1. Zr10Ga6N (zirconium gallium nitride) in P-31m, trigonal, (11-20) slab, 8.1 Å thin film: DFT (PBEsol) E_surf 1.97 J/m^2
2. (101) MoSi2-type Ti2Pd surface, 5.9 Å thin film: r²SCAN+SOC (remark: doubtful: it includes the strain energy of another functional's geometry) E_surf 2.20 J/m^2
3. Sc5GeS5 in C2/m, (010) surface, 7.8 Å film: r²SCAN+D3(BJ)-ATM E_surf 0.80 J/m^2
4. (010) TiSi2-type RuAl2 surface, 12.0 Å thin film: r2SCAN meta-GGA E_surf 2.59 J/m^2
5. WCr intermetallic in Imma, orthorhombic, (001) slab, 17.0 Å thin film: r2SCAN meta-GGA E_surf 3.38 J/m^2
6. PdNiSn4 intermetallic in P21/c, monoclinic, (010) slab, 10.4 Å thin film: BEEF-vdW (remark: doubtful: it includes the strain energy of another functional's geometry) E_surf 0.57 J/m^2
7. CsClF in I4/mmm, (110) surface, 12.0 Å film: DFT (PBEsol) E_surf 0.10 J/m^2
8. (11-20) KBiSSe surface in R3m, rhombohedral, 8.3 Å thin film: WC (remark: doubtful: it includes the strain energy of another functional's geometry) E_surf 0.42 J/m^2
9. Ti2Ni intermetallic in I4/mcm, tetragonal, (100) slab, 11.9 Å thin film: HSEsol (remark: doubtful: it includes the strain energy of another functional's geometry) E_surf 2.35 J/m^2
10. HgSbTeI in Cm, (010) surface, 4.2 Å film: revTPSS (remark: doubtful: it includes the strain energy of another functional's geometry) E_surf 0.15 J/m^2
11. PtAg3 intermetallic in C2/m, monoclinic, (010) slab, 4.2 Å thin film: EAM (force field) E_surf 1.51 J/m^2
12. (11-20) HfZrAsP surface in R3m, rhombohedral, 3.7 Å thin film: r2SCAN meta-GGA E_surf 1.52 J/m^2
13. hexagonal K3Bi in P63/mmc, (0001) surface, 21.7 Å film: DFT-LDA (remark: doubtful: it includes the strain energy of another functional's geometry) E_surf 0.30 J/m^2
14. TiTa2Nb2 intermetallic in C2/m, monoclinic, (110) slab, 8.7 Å thin film: DFT (PBEsol) E_surf 2.61 J/m^2
15. Au2Al intermetallic in Fm-3m, cubic, (110) slab, 12.7 Å thin film: PET-OMAD-S (machine-learned potential) E_surf 0.93 J/m^2
16. Au3In4Sn2 intermetallic in I-4m2, tetragonal, (100) slab, 9.3 Å thin film: PET-OMat-S (machine-learned potential) E_surf 0.44 J/m^2